Computed values

HfTeH2 (space group No. 107); r2SCANh; calculated energy band gap: 1.20 eV
α-PbO2 (space group No. 60), [001], [100] shear strain component = +1.2%; PBEsol+D3(BJ); calculated energy band gap: 0.00 eV [lab value: unstrained PbO2 (β, P42/mnm): optical gap = 1.7 eV]